Simulation summary

With HSE06 hybrid DFT, we obtain for La on Hf's site next to a vacancy of O in monoclinic HfO2 (P21/c) (on the O site with 3 Hf neighbours at a mean 2.08 Å, net spin 0 μB at charge +1 and 1 μB at charge 0) (remark: such barriers missed their lab check, and real ones can be far lower) an activation barrier for capture of an electron at charge +1, Marcus model of 0.05 eV.

With HISS, we obtain for the Pt_Si defect in diamond cubic Si (Fd-3m, #227) (net spin 0 μB at charge 0 and 1 μB at charge -1) (remark: the spin is unsure; the carrier changes its orbital on the way; such barriers missed their lab check, and real ones can be far lower) an activation barrier for capture of an electron at charge 0, Marcus model of 0.09 eV.